H-passivated Si(100)-(2×1), each dimer atom bonded to one H, reaction Si-H* + Zr(NMe2)4 → Si-Zr(NMe2)3* + HNMe2 (ligand exchange on a hydrogen-ended surface), 1.18 nm² cell
functional: RPBE//r2SCAN+rVV10
remark: not checked against measurements
E_ads of the unreacted molecule (negative = bound): 0.52 eV
energy change on going from the separated reactants to the separated products: 0.58 eV
pre-desorption reaction energy, from separated reactants to adsorbed products: 1.04 eV
ΔE_des of the gaseous product: -0.45 eV